Q: What does r2SCAN+rVV10 give for a Pca2_1 HfO2 (011) slab in vacuum (8 cation layers) (polarization along c, HCl adsorbed on both sides, 1 per side per 37 Å² surface cell) (remark: not checked against measurements; it may have no barrier to the lower form; only metastable)?
A: The mean bond length of Cl bound to 1 cation (at the polarization's positive face) is 2.41 Å, the mean Bader charge of Cl bound to 1 cation (at the polarization's positive face) is -0.68 e, the mean bond length of O bound to 3 cations (at the polarization's positive face) is 2.10 Å, the mean Bader charge of O bound to 3 cations (at the polarization's positive face) is -1.30 e, the mean bond length of OH bound to 2 cations (at the polarization's positive face) is 2.18 Å and the mean Bader charge of OH bound to 2 cations (at the polarization's positive face) is -0.71 e.

Q: What does ωB97M(2) with measured sublimation enthalpies give for RuO4(g) → Ru(s) + 2 O2(g) (remark: the same calculation in ωB97M-V missed its lab check)?
A: The reaction enthalpy at 298 K is 2.53 eV.

Task: estimate the ωB97M-V/SMD//B3LYP-D4 result for the first intermediate (IM1) of the aqueous Si(OSiH3)2(OH)-OSiH3 + HF reaction (Si–O cleavage, SiO2 cluster model) (3 further explicit waters, etchant at 1 mol/L, associative path; at this point: adduct).
Answer: Si-O Wiberg bond order (bond to the leaving group) 0.52, intrinsic atomic orbital charge on the central Si 1.90 e, intrinsic atomic orbital charge on the leaving O -0.98 e and Si-F Wiberg bond order (new bond) 0.46

Q: What does transition-state theory on rev-vdW-DF2//r2SCAN+rVV10 give for the reaction Ru(tmm)(CO)3 → Ru(tmm)(CO)2* + CO (Ru(tmm)(CO)3 = tricarbonyl(trimethylenemethane)ruthenium) at a full inhibitor layer of 3-hexyne (bound by hexyne + H* → C6H11*; 2.7 per nm²), less one molecule per cell, on a-TiO2 slab with 4.1 surface OH per nm² (supercell area 1.46 nm², p_gas = 10 Pa) (remark: not checked against measurements; an unconfirmed saddle; one patch of a glass that a learned potential made; with estimated vibrations)?
A: The log10 of the rate constant of the reaction from the adsorbed state in s⁻¹ (250 °C) is -3.0.

Q: What does rev-vdW-DF2//r2SCAN+rVV10 give for the reaction HfCp(NMe2)3 → C11H22HfN3* + H* (by C-H scission; HfCp(NMe2)3 = (cyclopentadienyl)tris(dimethylamido)hafnium) at a full inhibitor layer of acetylacetone (enol) (bound by Hacac → C5H7O2* + ½ H2; 2.7 per nm²) on clean Cu(111) surface (simulation cell cross-section 1.48 nm²) (remark: not checked against measurements; the inhibitors move aside, over an unknown barrier)?
A: The transition-state energy (relative to the separated reactants) is 0.80 eV, the activation barrier (from the adsorbed state) is 1.42 eV and the shift of the transition-state energy by the inhibitor (inhibited less uninhibited surface, each at its best site) is 1.15 eV.

Q: What does r2SCAN on r2SCAN+rVV10 geometries give for a C atom (in C9H27N3Sn; bonded to 3 H and N; one of 6 alike) of reacted Sn(iPr)(NMe2)3 (turned into C9H27N3Sn (with H2 from the slab, on O)) on SiO2(101) (α-cristobalite, single SiOH: 4.9 nm⁻²) (adsorbed at an areal density of 0.61/nm²) (remark: other products may be lower)?
A: The Bader charge of C (ground state) is 0.37 e, the Bader charge of C (with the core hole, counting its charge) is -0.74 e, the adsorbate's gain of Bader electrons with the core hole (which overstates the charge transfer) is 0.08 and the range of the initial-state C 1s shifts over the like atoms (highest less lowest) is 0.43 eV.

Task: estimate the harmonic transition-state theory on RPBE//rev-vdW-DF2 result for scission of surface-bound W(OH)Cl4 into surface-bound WCl4 and OH on W(110).
Answer: log10 of the forward rate constant in s⁻¹ (200 °C) 11.6, log10 of the forward rate constant in s⁻¹ (300 °C) 11.9, log10 of the forward rate constant in s⁻¹ (400 °C) 12.0 and log10 of the backward rate constant in s⁻¹ (300 °C, per site at unit coverages) 8.5

Q: What does PBEsol on r2SCAN geometries give for the Mo interstitial (Mo_i) in TaSi2 (P6_222, #180) (remark: not checked against measurements)?
A: The solution energy (against bulk Mo) is 5.10 eV.

Task: estimate the PBE0-D3(BJ)/SMD//B3LYP-D4 with 12 explicit outer waters result for [Cu(H2O)6]^2+ + C3H4N2 <=> [Cu(C3H4N2)(H2O)5]^2+ + H2O (aqueous) (ligand, in any protonation state: pyrazole) (remark: the same calculation in ωB97M-V/SMD missed its lab check; the method's mean absolute error on like measurements is 2.2 log units).
Answer: log10 of the binding constant at 25 °C 4.4

Task: estimate the r2SCAN result for an O atom (bonded to 3 In; 3.09 Å from the defect) at interstitial H (charge +1; as a hydroxyl; nearest metals In at 2.6 Å, In at 2.6 Å, In at 2.9 Å, In at 3.0 Å and In at 3.2 Å) in In2O3 (amorphous) (remark: such values missed their lab check; a learned potential made the glass).
Answer: quadrupole coupling C_Q of ¹⁷O -2.42 MHz and field-gradient asymmetry η 0.59

Task: estimate the HISS result for a Ge3≡Ge• dangling bond near the GeO2/Ge(001) interface (E_F at VBM(Ge), relative to H2 molecules, site 1.5 Å into Ge from interface 2) (remark: one site in one model; not checked against measurements).
Answer: formation energy from the H-passivated site (charge +1) 1.35 eV, formation energy from the H-passivated site (charge 0) 0.92 eV and formation energy from the H-passivated site (charge -1) 1.20 eV

Q: What does PBEsol give for a 6-atom Ta cluster on Ir(111) (lowest form found, unreacted with the surface) (remark: the same calculation in r2SCAN+rVV10 missed its lab check; a larger cell may hold a lower, longer shape)?
A: The binding energy per atom against isolated adatoms (positive if bound) is -0.22 eV, the energy to detach one atom as an isolated adatom is -0.02 eV, the energy per atom relative to the bulk metal is 0.34 eV, the binding energy per atom against free atoms (positive if bound) is 8.59 eV and the energy to split into adsorbed clusters of 3 and 3 atoms is 0.81 eV.

Q: What does r2SCAN+rVV10 give for the (210) surface of rock salt (Fm-3m) MgO (with water at a chemical potential of -1.5 eV from a free molecule's energy at 0 K, lowest termination found) (remark: not checked against measurements)?
A: The water coverage is 5.1 H2O per nm².

Q: What does r2SCAN + T-matrix and Boltzmann transport give for the O vacancy in GaInZnO4 (R3m, #160) (orientational average, 1×10²⁰ cm⁻³ neutral defects on Ga3Zn1-coordinated oxygen sites of the ordered structure) (remark: this method missed its lab check; the real, disordered material conducts heat much less well; a lower structure may have been missed; this charge state may not be the stable one)?
A: The lattice thermal conductivity at 200 K is 34.7 W/(m K), the lattice thermal conductivity at 400 K is 15.3 W/(m K) and the lattice thermal conductivity at 600 K is 9.99 W/(m K).

Q: What does DD-r2SCAN give for the Ti-vacancy pair (Ti_Si–V_C) in 4H-SiC (at the h site of C and the k site of Si, spin moment 1 μB in charge state +1 and 0 μB in charge state 0) (remark: the spin is unsure; a lower electronic state was found; such values missed their lab check)?
A: The emission width at 0 K (electron capture at charge +1) is 0.38 eV and the emission width at 0 K (hole capture at charge 0) is 0.39 eV.

Q: What does RPBE on rescaled rev-vdW-DF2 geometries give for a substitutional Mn atom in the topmost atomic layer of the stepped Mo(321) surface (remark: the same calculation in rev-vdW-DF2 missed its lab check on pure metals)?
A: The substitution energy (Mn taken from a free Mn atom, Mo returned to solid Mo) is -3.43 eV.